Simulation summary

compound & symmetry & theory & bulk modulus [GPa] \\
\hline
MgZn$_3$Se$_4$ & I-42m & r²SCAN+rVV10 & 63 \\
MgZnCl$_4$ & I4$_1$cd & r²SCAN & 6 \\
YZnAl & P63/mmc & r²SCAN & 76 \\
Sn$_3$TeS$_5$ & P31m & r²SCAN+rVV10 & 32 \\